Calculated properties

Crystal; Symmetry; System; Method; Result
Mg2Zn3S4Se; I-4m2; (100) surface, 3.9 Å film; HSE06; calculated smallest direct gap 3.800 eV
tetragonal GeS2; #122; Ru substitutional on Ge (RuGe), 1 in every 10 substituted; PBEsol; calculated gap between filled and empty levels 0.401 eV